Simulation summary

reaction of B(OH)₂–OB(OH)₂ (model compound for B₂O₃) with HF and the H₃O⁺ ion that cleaves the B–O linkage in water, 3 additional explicit water molecules, 1 M preassociated etchant, alternative associative pathway, not the lowest path found
functional: PBE0-D3(BJ)/SMD//B3LYP-D4
remark: this method missed its lab check
Gibbs energy barrier at 25 °C (largest rise from the reactants or any minimum reached first): 53.0 kJ/mol

aqueous cleavage of the Si-O bond of Si(OPO(OH)2)(OSiH3)2-OSiH3 (a cluster model of SiO2) by H3PO4, plus 3 explicit H2O, etchant conc. 1 M, proceeding associatively
functional: ωB97M-V/SMD//B3LYP-D4
remark: this method missed its lab check
Gibbs energy barrier at 25 °C (largest rise from the reactants or any minimum reached first): 40.7 kJ/mol
log10 of the Eyring rate per bond in s⁻¹ (25 °C, 1 mol/L of etchant): 5.7
log10 of the second-order Eyring rate constant per bond in L mol⁻¹ s⁻¹ (25 °C, dilute limit): 6.4

the aqueous cleavage of the Si-O bond of Si(OSiH3)2(CH3)-OSiH3 (a cluster model of a low-k organosilicate) by F⁻ with NH4⁺, 3 further explicit waters, etchant at 1 mol/L, its parts already together, associative path
functional: ωB97M-V/SMD//B3LYP-D4
remark: this method missed its lab check
Gibbs energy barrier at 25 °C (largest rise from the reactants or any minimum reached first): 76.0 kJ/mol
log10 of the Eyring rate per bond in s⁻¹ (25 °C, 1 mol/L of preassociated etchant): -0.5

aqueous cleavage of the B-N bond of B(OH)2-NHBH2 (a cluster model of boron nitride) by OH⁻, plus 3 explicit H2O, etchant conc. 1 M, proceeding associatively
functional: ωB97M-V/C-PCM//B3LYP-D4
remark: this method missed its lab check
Gibbs energy barrier at 25 °C (largest rise from the reactants or any minimum reached first): 90.1 kJ/mol
log10 of the Eyring rate per bond in s⁻¹ (25 °C, 1 mol/L of etchant): -3.0

the aqueous oxidation of the Si-Si bond of Si(OH)3-SiH2OH (a cluster model of silicon) by HO2⁻, 3 further explicit waters, etchant at 1 mol/L, multistep oxidation
functional: LC-ωPBE-D3(BJ)/SMD//B3LYP-D4
remark: this method missed its lab check; rough, as its top isn't a saddle
Gibbs energy barrier at 25 °C (largest rise from the reactants or any minimum reached first): 47.3 kJ/mol
log10 of the Eyring rate per bond in s⁻¹ (25 °C, 1 mol/L of etchant): 4.5

the aqueous cleavage of the Ge-H bond of GeH3-H by OH⁻, 3 further explicit waters, etchant at 1 mol/L, associative path
functional: r2SCAN-D4/SMD//B3LYP-D4
remark: this method missed its lab check; rough, as its top isn't a saddle; ωB97M-V's barriers for Ge and SiGe are far above those from measured etch rates
Gibbs energy barrier at 25 °C (largest rise from the reactants or any minimum reached first): 116.5 kJ/mol
log10 of the Eyring rate per bond in s⁻¹ (25 °C, 1 mol/L of etchant): -7.6

Ge–Si bond oxidation by peracetic acid in water (Ge(SiH₃)₂(OH)–SiH₃ cluster model of SiGe), 1 M etchant, +3 explicit H2O, multi-step oxidation
functional: r2SCAN-D4/SMD//B3LYP-D4
remark: this method missed its lab check; the vibrations don't confirm a saddle; ωB97M-V's barriers for Ge and SiGe are far above those from measured etch rates
Gibbs energy barrier at 25 °C (largest rise from the reactants or any minimum reached first): 66.7 kJ/mol
log10 of the Eyring rate per bond in s⁻¹ (25 °C, 1 mol/L of etchant): 1.1

the aqueous cleavage of the Si-C bond of Si(OH)3-CH2NH2 (a cluster model of a low-k film, as made or after a plasma) by HF2⁻, 3 further explicit waters, etchant at 1 mol/L, associative path
functional: DLPNO-CCSD(T)/CBS//B3LYP-D4 plus ωB97M-V/SMD solvation
remark: this method missed its lab check; B3LYP-D4 and ωB97M-V disagree, so the saddle may be misplaced
Gibbs energy barrier at 25 °C (largest rise from the reactants or any minimum reached first): 105.5 kJ/mol
log10 of the Eyring rate per bond in s⁻¹ (25 °C, 1 mol/L of etchant): -5.7

Si–O bond cleavage in Si(OSiH₃)₂F-OSiH₃ (a cluster model of SiO₂) by H₂F₃⁻ in aqueous solution, plus 3 explicit H2O, etchant conc. 1 M, proceeding associatively
functional: LC-ωPBE-D3(BJ)/SMD//B3LYP-D4
remark: this method missed its lab check
Gibbs energy barrier at 25 °C (largest rise from the reactants or any minimum reached first): 54.9 kJ/mol
log10 of the Eyring rate per bond in s⁻¹ (25 °C, 1 mol/L of etchant): 3.2

Ga–O bond cleavage in Ga(OH)₂(H₂O)-OGa(OH)₂(H₂O) (a cluster model of Ga₂O₃) by H₃PO₄ in aqueous solution, 3 additional explicit waters, etchant concentration 1 mol L⁻¹, via initial coordination of the entering ligand to the metal, not the lowest route located
functional: ωB97M-V/C-PCM//B3LYP-D4
remark: this method missed its lab check; the metal has fewer neighbors than in many solids, so may react far more easily than its film; the metal may hold too few waters; ωB97M-V's barriers on metals are below measured ones; forms with a further bridge, which can be much lower, were left out
Gibbs energy barrier at 25 °C (largest rise from the reactants or any minimum reached first): 44.8 kJ/mol

the aqueous cleavage of the Si-O bond of Si(NHSiH3)2(OH)-OSiH3 (a cluster model of silicon oxynitride) by HF with H3O⁺, 3 further explicit waters, etchant at 1 mol/L, its parts already together, associative path
functional: ωB97M-V/C-PCM//B3LYP-D4
remark: this method missed its lab check
Gibbs energy barrier at 25 °C (largest rise from the reactants or any minimum reached first): 41.4 kJ/mol
log10 of the Eyring rate per bond in s⁻¹ (25 °C, 1 mol/L of preassociated etchant): 5.5

the aqueous cleavage of the Si-Cl bond of Si(SiH3)3-Cl (a cluster model of silicon after a halogen's etch) by F⁻, 1 further explicit water, etchant at 1 mol/L, associative path
functional: ωB97M-V/C-PCM//B3LYP-D4
remark: this method missed its lab check; rough, as its top isn't a saddle; with so few waters the separated reactants lie too high, so the etchant seems too reactive
Gibbs energy barrier at 25 °C (largest rise from the reactants or any minimum reached first): 30.7 kJ/mol
log10 of the Eyring rate per bond in s⁻¹ (25 °C, 1 mol/L of etchant): 7.4

aqueous-phase F⁻ attack that cleaves the Si–N bond of the SiN_x model cluster Si(NHSiH₃)₂(NH₂)-NH₂, plus 3 explicit H2O, etchant conc. 1 M, proceeding associatively
functional: ωB97M-V/SMD//B3LYP-D4
remark: this method missed its lab check; ωB97M-V's Si-N barriers are far below those from measured etch rates
Gibbs energy barrier at 25 °C (largest rise from the reactants or any minimum reached first): 58.9 kJ/mol
log10 of the Eyring rate per bond in s⁻¹ (25 °C, 1 mol/L of etchant): 2.5
log10 of the second-order Eyring rate constant per bond in L mol⁻¹ s⁻¹ (25 °C, dilute limit): 2.5

cleavage by aqueous HF of the Si-O bond of the SiF₂-O unit in cyclic SiF₂O(SiH₂O) (a model cluster for strained SiO₂), plus 3 explicit H2O, etchant conc. 1 M, proceeding associatively
functional: ωB97M-V/C-PCM//B3LYP-D4
remark: this method missed its lab check; rough, as its top isn't a saddle
Gibbs energy barrier at 25 °C (largest rise from the reactants or any minimum reached first): 35.5 kJ/mol
log10 of the Eyring rate per bond in s⁻¹ (25 °C, 1 mol/L of etchant): 6.6

the aqueous cleavage of the Si-C bond of Si(OH)3-CH(SiH3)2 (a cluster model of SiC or SiCO) by HF, 3 further explicit waters, etchant at 1 mol/L, associative path
functional: r2SCAN-D4/SMD//B3LYP-D4
remark: this method missed its lab check
Gibbs energy barrier at 25 °C (largest rise from the reactants or any minimum reached first): 121.8 kJ/mol
log10 of the Eyring rate per bond in s⁻¹ (25 °C, 1 mol/L of etchant): -8.5

oxidation of the Si-Si bond in the silicon cluster model SiH₂(OH)-SiF₃ by H₂O₂ in aqueous solution, 1 M etchant, +3 explicit H2O, multi-step oxidation
functional: DLPNO-CCSD(T)/CBS//B3LYP-D4 plus ωB97M-V/SMD solvation
remark: this method missed its lab check
Gibbs energy barrier at 25 °C (largest rise from the reactants or any minimum reached first): 54.4 kJ/mol
log10 of the Eyring rate per bond in s⁻¹ (25 °C, 1 mol/L of etchant): 3.3

the aqueous cleavage of the Si-O bond of Si(OSiH3)2F-OSiH3 (a cluster model of SiO2) by H2SO4, 3 further explicit waters, etchant at 1 mol/L, its parts already together, associative path
functional: ωB97M-V/C-PCM//B3LYP-D4
remark: this method missed its lab check
Gibbs energy barrier at 25 °C (largest rise from the reactants or any minimum reached first): 77.8 kJ/mol
log10 of the Eyring rate per bond in s⁻¹ (25 °C, 1 mol/L of preassociated etchant): -0.8

Ga–As bond cleavage in Ga(OH)₂(H₂O)-AsH₂ (a cluster model of GaAs) by H₃PO₄ in aqueous solution, extra explicit waters: 4, etchant: 1 M, path: new group binds to the metal first
functional: ωB97M-V/SMD//B3LYP-D4
remark: this method missed its lab check; the metal has fewer neighbors than in many solids, so may react far more easily than its film; the metal may hold too few waters; ωB97M-V's barriers on metals are below measured ones
Gibbs energy barrier at 25 °C (largest rise from the reactants or any minimum reached first): 81.5 kJ/mol
log10 of the Eyring rate per bond in s⁻¹ (25 °C, 1 mol/L of etchant): -1.5

H₃PO₄-induced Zr–N bond rupture in the oxidized zirconium nitride surface model Zr(OH)₃-NHZr(OH)₃ under aqueous conditions, extra explicit waters: 3, etchant: 1 M, path: new group binds to the metal first
functional: ωB97M-V/SMD//B3LYP-D4
remark: this method missed its lab check; rough, as its top isn't a saddle; the metal has fewer neighbors than in many solids, so may react far more easily than its film; the metal may hold too few waters; ωB97M-V's barriers on metals are below measured ones; forms with a further bridge, which can be much lower, were left out
Gibbs energy barrier at 25 °C (largest rise from the reactants or any minimum reached first): 62.0 kJ/mol
log10 of the Eyring rate per bond in s⁻¹ (25 °C, 1 mol/L of etchant): 1.9

the aqueous cleavage of the Ge-O bond of GeF3-OGe(OH)3 (a cluster model of GeO2) by HF, 3 further explicit waters, etchant at 1 mol/L, an alternative to the lowest path found, associative path
functional: r2SCAN-D4/SMD//B3LYP-D4
remark: this method missed its lab check; rough, as a constrained structure stands in for a saddle
Gibbs energy barrier at 25 °C (largest rise from the reactants or any minimum reached first): 30.5 kJ/mol

aqueous-phase Si–N bond cleavage by H2O, aided by ethylenediamine, in the SiN_x model cluster Si(OH)₃-NHSiH₃, microsolvated by 3 extra waters, 1 mol/L etchant, associative route, not the most favorable path found
functional: ωB97M-V/SMD//B3LYP-D4
remark: this method missed its lab check; ωB97M-V's Si-N barriers are far below those from measured etch rates
Gibbs energy barrier at 25 °C (largest rise from the reactants or any minimum reached first): 73.6 kJ/mol

breaking of the silicon-silicon bond in Si(OH)₃-SiH₃ (a molecular model of silicon) by HF under aqueous conditions, microsolvated by 3 extra waters, 1 mol/L etchant, associative route, not the most favorable path found
functional: ωB97M-V/SMD//B3LYP-D4
remark: this method missed its lab check
Gibbs energy barrier at 25 °C (largest rise from the reactants or any minimum reached first): 75.3 kJ/mol

the aqueous cleavage of the Si-O bond of SiF3-OSiH3 (a cluster model of SiO2) by water (helped by F⁻), 3 further explicit waters, etchant at 1 mol/L, associative path
functional: ωB97M-V/SMD//B3LYP-D4
remark: this method missed its lab check
Gibbs energy barrier at 25 °C (largest rise from the reactants or any minimum reached first): 60.3 kJ/mol
log10 of the Eyring rate per bond in s⁻¹ (25 °C, 1 mol/L of etchant): 2.2

Si-O bond cleavage in Si(CH₃)₃-OSi(CH₃)₃ by OH⁻ in aqueous solution, plus 3 explicit H2O, etchant conc. 1 M, proceeding associatively
functional: r2SCAN-D4/SMD//B3LYP-D4
remark: this method missed its lab check
Gibbs energy barrier at 25 °C (largest rise from the reactants or any minimum reached first): 88.6 kJ/mol
log10 of the Eyring rate per bond in s⁻¹ (25 °C, 1 mol/L of etchant): -2.7